Simulation summary

| Crystal | Space group | Functional | Result |
|---|---|---|---|
| Cs$_{4}$O$_{6}$Os | R$\bar{3}$c, #167 | r2SCAN + spin-orbit coupling | r2SCAN+SOC band gap 1.73 eV |
| orthorhombic Cr2Mo3O12 | Pbcn | r2SCAN+U shifted to the HSE06 gap | direct absorption onset at α = 1 μm⁻¹ 4.21 eV; computed absorption onset energy minus bandgap 0.03 eV; direct absorption onset at α = 10 μm⁻¹ 4.46 eV; α$_{dir}$(589 nm) 0.00 per μm; limiting efficiency of a 0.5-micrometre-thick solar cell based on the direct absorption spectrum 0.0 % |
| CaMg$_{6}$Zn$_{6}$ | P6/mmm, #191 | r2SCAN meta-GGA | Zn 3d orbital occupancy per atom 10; DOS-weighted average of E − E$_{F}$ over occupied Zn 3d states -7.65 eV |
| Br$_{6}$CeLi$_{2}$ | P$\bar{3}$1m, #162 | r2SCAN+rVV10 shifted to the HSE06 gap | RI (long-wavelength limit) 1.99; optical permittivity ε$_{opt}$ 3.96; 589 nm refractive index 2.13; birefringence Δn at long wavelengths 0.063; Δn(589 nm) 0.092; direct absorption onset at α = 1 μm⁻¹ 2.82 eV |
| Te$_{6}$Tl$_{3}$U$_{2}$Y | C2/m, #12 | r2SCAN+rVV10 | U 5f-band center vs. VBM (occupied states) -0.28 eV; Te 5s orbital occupancy per atom 1.7; Te 5s-band center vs. VBM (occupied states) -11.25 eV; Te 5p orbital occupancy per atom 4.4; Te 5p-band center vs. VBM (occupied states) -2.77 eV |
| In$_{2}$MoNi$_{9}$ | P4/mmm, #123 | r2SCAN meta-GGA | PDOS(E$_{F}$) of molybdenum 4d orbitals per eV per atom of Mo 0.75; PDOS(E$_{F}$) of nickel 3d orbitals per eV per atom of Ni 0.30; PDOS(E$_{F}$) of indium 5s orbitals per eV per atom of In 0.026; PDOS(E$_{F}$) of indium 5p orbitals per eV per atom of In 0.15 |
| CsCrUO6(OH)·H2O | P21/c | r2SCAN meta-GGA | electric field gradient V$_{zz}$ at Cs -6.31 ×10²¹ V/m²; (V$_{xx}$ − V$_{yy}$)/V$_{zz}$ at the Cs site 0.75; Cs NQCC (absolute value) 0.523 MHz; highest-frequency Cs NQR line 0.105 MHz; electric field gradient V$_{zz}$ at Cr 1.44 ×10²¹ V/m²; (V$_{xx}$ − V$_{yy}$)/V$_{zz}$ at the Cr site 0.94 |
| Ti2V2O7 | P1 | r2SCAN+U | average Bader charge of Ti 2.31 e; average Bader charge of V 1.95 e; average Bader charge of O -1.22 e |
| CuLaSi$_{3}$Y | Fmmm, #69 | r2SCAN meta-GGA | volume 20.1 Å³/atom |
| BrCs$_{6}$F$_{3}$H$_{2}$ | C2/m, #12 | r2SCAN+rVV10 shifted to the HSE06 gap | direct absorption onset at α = 1 μm⁻¹ 4.53 eV; computed absorption onset energy minus bandgap 0.18 eV; direct absorption onset at α = 10 μm⁻¹ 4.73 eV; α$_{dir}$(589 nm) 0.00 per μm; limiting efficiency of a 0.5-micrometre-thick solar cell based on the direct absorption spectrum 0.0 % |
| Ba$_{2}$MgO$_{6}$Sb | Fm$\bar{3}$m, #225 | r2SCAN meta-GGA | formation energy -2.47 eV atom⁻¹ |
| K4NpO2(SO4)2Cl | P2/c | HSE06 hybrid DFT | computed minimum direct band gap 4.09 eV |